compound & space group & functional & G [GPa] & elastic modulus [GPa] \\
\hline
FeTiSbO$_6$ & #102 & r2SCAN+U & 108 & 278 \\
AgZn$_2$AlSe$_4$ & #121 & r2SCAN+rVV10 & 23 & 63 \\
NaGdHgF$_6$ & #143 & DFT-r2SCAN & 35 & 93 \\
weberite-type Na$_2$Te$_2$O$_7$ & - & r2SCAN+rVV10 & 83 & 201 \\
MgHgO$_2$ & #166 & DFT-r2SCAN & 29 & 81 \\
NiAs-type PtSb & - & DFT-PBEsol & 36 & 98 \\
Pd$_3$Te & #82 & DFT-r2SCAN & 12 & 34 \\
ReSn₈Pt₇S₈ & P1, No. 1 & DFT-r2SCAN & 62 & 159 \\
NaTa2C3 & P-3m1 & DFT-r2SCAN & 87 & 218 \\
tetragonal TiIr & - & DFT-r2SCAN & 90 & 242 \\
Al₆Cu₆Er & Immm, No. 71 & DFT-r2SCAN & 85 & 209 \\
Sr$_4$Zr$_3$TiO$_{12}$ & #2 & DFT-r2SCAN & 90 & 229 \\
ZnNi9O10 & P-1 & r2SCAN+U & 104 & 267 \\
BaEr2NiO5 & Immm & r2SCAN+U & 81 & 206 \\
MgGaF$_5$ & #20 & DFT-r2SCAN & 48 & 123 \\
kappa-Zr$_9$Mo$_4$Fe & - & DFT-r2SCAN & 35 & 96 \\
CaTaO2N & Pmc21 & r2SCAN+rVV10 & 110 & 274 \\
LuCu4Al7O16 & P2/m & r2SCAN+U & 77 & 203 \\
Sr7Mg16TiO24 & Fmm2 & DFT-r2SCAN & 71 & 176 \\
Sc3TiO & Pm-3m & r2SCAN+rVV10 & 55 & 139 \\
B20 CoSi & P213 & r2SCAN+rVV10 & 135 & 344 \\
Bi2ZnO4 & P4/ncc & DFT-r2SCAN & 18 & 49 \\
La$_5$Te$_7$ & #12 & r2SCAN+rVV10 & 20 & 53 \\
SrBiVO$_5$ & #2 & DFT-PBEsol & 25 & 61 \\